Calculated properties

As measured, V2AlC (P63/mmc) has a density of 4.81 g/cm³ (polycrystal). Within r2SCAN meta-GGA, V2AlC MAX phase is found to have a crystallographic density Dx of 4.95 g cm⁻³, a crystal binding energy relative to isolated atoms of 5.73 eV per atom and an electronic DOS g(EF) of 0.591 per eV per atom.

Zn15RhO16 (space group No. 8) was studied in r2SCANh, where its crystallographic density Dx equals 5.83 g cm⁻³ and its energy relative to competing phases equals 63 meV atom⁻¹.

Within r2SCAN+U, Gd2V2O7 (space group No. 2) is found to have a crystallographic density Dx of 6.14 g cm⁻³ and an energy relative to competing phases of 80 meV atom⁻¹.

Within r2SCAN meta-GGA, Co8Ni23Cu (space group No. 123) is found to have a crystallographic density Dx of 9.15 g cm⁻³, an energy relative to competing phases of 38 meV atom⁻¹, a crystal binding energy relative to isolated atoms of 4.62 eV per atom and an electronic DOS g(EF) of 1.18 per eV per atom.

Sm2GaTe (space group No. 166) was studied in r2SCAN meta-GGA, where its crystallographic density Dx equals 7.09 g cm⁻³, its energy relative to competing phases equals 76 meV atom⁻¹ and its electronic DOS g(EF) equals 0.46 per eV per atom.

Experimentally, LuGaO3 (phase not stated) has a density of 8.8 g/cm³. Within r2SCAN+rVV10, LuGaO3 (space group No. 185) is found to have a crystallographic density Dx of 8.31 g cm⁻³, an energy relative to competing phases of 13 meV atom⁻¹ and a crystal binding energy relative to isolated atoms of 6.29 eV per atom.

Within r2SCAN meta-GGA, Ca6AuIn2 (space group No. 189) is found to have a crystallographic density Dx of 3.89 g cm⁻³, an energy relative to competing phases of 42 meV atom⁻¹, a crystal binding energy relative to isolated atoms of 2.80 eV per atom and an electronic DOS g(EF) of 0.70 per eV per atom.

CuRh2Te4 (space group Fd-3m) was studied in r2SCAN meta-GGA, where its crystallographic density Dx equals 7.73 g cm⁻³, its energy relative to competing phases equals 1 meV atom⁻¹, its crystal binding energy relative to isolated atoms equals 3.81 eV per atom and its electronic DOS g(EF) equals 0.46 per eV per atom.